{"formula": "Si4AsN3O2", "sg": "Cc", "case": "P1 order with 31% unlike pairs", "xc": "DFT-LDA", "remark": "doubtful: it includes the strain energy of another functional's geometry", "E_rel (reference: P1 ordering, 54% unlike pairs) [meV/atom]": -59.92}
{"formula": "SrAs2Se3S", "sg": "P1", "case": "P1 order with 59% unlike pairs", "xc": "PBEsol+D3(BJ)", "remark": "doubtful: it includes the strain energy of another functional's geometry", "E_rel (reference: P1 ordering, 54% unlike pairs) [meV/atom]": 20.27}